Q: What does r2SCAN give for Y2Mn2GaGe3 (No. 119)?
A: The maximum local moment m_max is 3.53 μB, the net magnetization is 0.00 T, the magnitude of the spin polarisation P at the Fermi energy is 0.0 % and the magnetic energy difference ΔE = E_other − EFM (lowest-energy other order) is -52 meV per magnetic atom.